DFT results

According to optB88-vdW//rev-vdW-DF2, the reaction WOCl4(g) + 5/2 Si2H6(g) → WSi2(s) + 2 SiCl2(g) + SiO(g) + 15/2 H2(g) (remark: this method missed its lab check, putting depositions too far uphill) has an electronic reaction energy ΔEr of 1.18 eV, a Gibbs free energy of reaction at 200 °C and 1 bar partial pressure of each gas of -3.12 eV, a Gibbs free energy of reaction at 300 °C and 1 bar partial pressure of each gas of -3.92 eV and a Gibbs free energy of reaction at 400 °C and 1 bar partial pressure of each gas of -4.73 eV.
At the r²SCAN on r²SCAN+rVV10 geometries level, Y in place of Hf paired with a vacancy of O at the head-to-tail 90° domain wall on (011) in polar orthorhombic (Pca21) Hf0.5Zr0.5O2 (a twin that exchanges b and c, by the operation (a,c,b), cations ordered in planes that alternate along a, charge +1, defect at (0, 0, 0) and (0.25, -0.25, -0.25) of the non-polar parent's cell, 3-fold O site, one defect per 75 Å² of wall) (remark: not checked against measurements; the periodic cell distorts the wall's potential step; uncorrected for its images' field, which can attract the wall) shows a magnitude of the defect energy difference between the two domains of 0.000 eV.
According to r²SCAN ΔSCF, an In atom (with a share of the trapped electrons; neighbours O at 2.10, 2.11, 2.28 and 2.30 Å; nearest metal In at 2.80 Å; 2.7 Å from the defect) at interstitial H (charge -1; as a hydroxyl; nearest metals Ga at 2.4 Å, Ga at 2.6 Å, Zn at 2.6 Å, In at 2.7 Å and In at 2.8 Å) in amorphous In-Ga-Zn-O (In:Ga:Zn = 5:1:3) (remark: not checked against measurements; a learned potential made the glass; it may ionize in a larger cell; metals trap two of the electrons, and in HSE06 such forms are almost never as stable as charge +1; includes a lasting rearrangement of the glass; without the cell's charged background, about 0.2 eV higher per unit of positive charge) has a ΔEB(In 3d) with respect to the pristine-film In average of -0.46 eV.
At the ωB97M-V//ωB97X-D3(BJ) level, the gas-phase dissociative electron attachment e⁻ + SiCl2(CO) → SiCl(CO)⁻ + Cl (remark: not checked against measurements) shows a 0 K thermochemical threshold energy of 2.33 eV.